Calculations on Zr3In2Ga (P4/mmm) (-0.75% uniaxial strain along [100]) with GAM yield an average volume per atom of 21.2 Å³/atom. Calculations on SrY2F8 (P4/mmm) with DFT-r2SCAN yield an elastic stiffness c33 of 107.9 GPa, an elastic stiffness c44 of 31.23 GPa, a VRH Poisson's ratio of 0.266, a longitudinal wave velocity of the polycrystalline aggregate of 5.567 km s⁻¹, an isotropic aggregate V_S of 3.145 km s⁻¹ and a Debye temperature from elastic constants of 418.4 K. With PBEsol+U+D3(BJ), we obtain for LaCuF4 (P4/mmm) an average volume per atom of 14.0 Å³/atom. With SevenNet-0 (machine-learned potential), we obtain for Sn2SiGe2 (R3m) (-2.4% biaxial strain parallel to (0001)) a strain energy per atom of 5.083 meV/atom and an average of the two in-plane principal stresses (tension taken as positive) of -1.187 GPa. Calculations on lutetium disilicide (I4_1/amd) with HSEsol yield a theoretical electronic band gap of 0.00 eV. Calculations on Pt6FeCo5 (Immm) with DFT-PBEsol yield a magnetization M of 1.21 μ_B/atom. With SevenNet-l3i5 (machine-learned potential), we obtain for Y6ScAlN8 (P2/m) (remark: without LO-TO splitting) a highest optical phonon frequency at Γ of 587 cm-1. Calculations on KHBr2 (I4/mcm) with BEEF-vdW yield an enthalpy of formation of -1.13 eV/atom. With PET-MAD-S 1.6 (machine-learned potential), we obtain for MnP-type PdSn (uniaxial [100] strain of +0.75%) a strain energy per atom of 0.190 meV/atom and a σ_uniaxial (tensile > 0) of 0.418 GPa. Calculations on ScTi3Bi2P2 (P3m1) with PET-MAD-S 1.6 (machine-learned potential) yield a lowest zone-center optical phonon frequency (negative if imaginary) of 67.23 cm-1. With DFT-PBEsol, we obtain for Ti2ZrGeO8 (I-42m) an average volume per atom of 10.0 Å³/atom. Calculations on SnCd2STe2 (P-3m1) with DFT-r2SCAN yield an enthalpy of formation of -0.40 eV/atom.